First-principles data

decomposition of surface-bound NH2 to surface-bound NH and hydrogen adatom on Ru(10-11); harmonic transition-state theory on RPBE//rev-vdW-DF2; log₁₀ of the forward rate constant k_f (s⁻¹) at 200 °C: 6.0; log₁₀ of the forward rate constant k_f (s⁻¹) at 300 °C: 7.3; log₁₀ of the forward rate constant k_f (s⁻¹) at 400 °C: 8.2; log10 of the reverse rate coefficient in s⁻¹ per surface site at 300 °C, for unit coverages of the reacting species: 2.1
MoF5 surface species on a Mo3Si(110) slab with silicon termination; detailed balance with unit sticking on r2SCAN+rVV10//rev-vdW-DF2 (remark: the same calculation in rev-vdW-DF2 missed its lab check on binding energies; some starts fell apart, so it may be short-lived); log10 of the desorption rate constant in s⁻¹ at 200 °C: -13.2; log10 of the desorption rate constant in s⁻¹ at 300 °C: -7.6; log10 of the desorption rate constant in s⁻¹ at 400 °C: -3.7
O-vacancy defect near the Hf0.5Zr0.5O2(100) (orthorhombic)/SiO2 (amorphous) interface, 1.8 Å into the orthorhombic Hf0.5Zr0.5O2 from interface 1, total charge 0, reaction: the O vacancy + H2 → 2 H on its cations; HISS (remark: one path at one site in one model; an end point may not be fully relaxed; more than one step, with one saddle converged; not checked against measurements); forward energy barrier: 0.57 eV
Si, tungsten at an interstitial site (W_i), charge +1, spin 1/2, about C3v symmetry, nucleus: Si with 4 Si at 2.34 to 2.47 Å and 1 W at 2.44 Å, 2.44 Å from the atom with the most spin, mean of 3 alike; DD-PBE0 on HSE06 geometries (remark: sensitive to the k-mesh; the isotropic part lacks core polarization); Si-29 contact hyperfine constant: 2.74 MHz; ²⁹Si anisotropic HFCC A_aniso (A∥ = A_iso + 2A_aniso): -1.72 MHz
gas-phase ion-pair formation e⁻ + Ir(MeCp)(C2H4) → Ir(MeCp)⁻ + C2H4⁺ + e⁻; ωB97M-V//ωB97X-D3(BJ) (remark: not checked against measurements); E_th (thermochemical, 0 K): 12.13 eV
the gas-phase dissociative ionization e⁻ + AlOCl2 → AlCl2⁺ + O + 2 e⁻; r2SCAN-D4//ωB97X-D3(BJ) (remark: not checked against measurements); E_th (thermochemical, 0 K): 12.55 eV
one P atom filling a single Ni vacancy 3.3 Å beneath the Ni/Si-terminated (010) facet of NiSi, axes b < a < c; BEEF-vdW on rescaled rev-vdW-DF2 geometries (remark: the same calculation in rev-vdW-DF2 missed its lab check on pure metals); reaction energy for substituting P for Ni, consuming PH3(g) and releasing 3/2 H2(g) and ferromagnetic Ni(s): 2.56 eV; impurity segregation energy, E(this site) − E(same site type 5.0 Å deep): -0.15 eV
low-density a-InGaZnO4 model with ρ = 5.53 g·cm⁻³, Ga atom (neighbours O at 1.82, 1.86 and 1.88 Å; nearest metal In at 2.97 Å; 3.99 Å from the defect) with the most spin in its sphere at an O vacancy (charge +1; the missing O was bonded to 1 Ga and 2 Zn; nearest metals Ga at 1.8 Å, Zn at 1.9 Å, Zn at 2.2 Å, Zn at 3.2 Å and Zn at 3.5 Å); HSE06 on r2SCAN geometries (remark: a learned potential made the glass; this form is never the stable one in HSE06); N_s↑ − N_s↓ in the atom's PAW sphere: 0.088 electrons; n_p↑ − n_p↓ within the atomic PAW sphere: 0.092 electrons; d-projected spin population within the atomic PAW sphere: 0.015 electrons
one oxygen atom incorporated on the tungsten sublattice of tetragonal WSi2 at 5.1 Å below the silicon-terminated (112) face, O relaxes off the site; rev-vdW-DF2 (remark: this method missed its lab check on pure metals); substitution energy of O for W (O referenced to gas-phase H2O minus H2, W to solid W): 3.07 eV
pyrite-type RhTe2, r2SCAN structure; PBEsol + Boltzmann transport with a constant mean free path (remark: the same calculation in r2SCAN missed its lab check); normal Hall coefficient at 295 K (low field, negative for n-type conduction): -1.86 ×10⁻¹⁰ m³/C
amorphous indium-gallium oxide (1:5 In:Ga), In atom (bonded to 6 O; 3.86 Å from the defect) at interstitial H (charge -1; as a hydroxyl; nearest metals Ga at 2.5 Å, Ga at 2.5 Å, Ga at 2.7 Å, Ga at 3.0 Å and Ga at 3.1 Å); HSE06 on r2SCAN geometries (remark: such values missed their lab check, which had only other elements; a learned potential made the glass; metals trap two of the electrons, and in HSE06 such forms are almost never as stable as charge +1; includes a lasting rearrangement of the glass); ¹¹⁵In quadrupole coupling C_Q (eQV_zz/h): 135 MHz
a single Mn adatom on monolayer 1T-HfS2; r2SCAN+rVV10 (remark: this method missed its lab check on metal adatoms; may depend on the cell and k-mesh); adatom adsorption energy E_ads (gas-phase atom as zero, negative if bound): -2.396 eV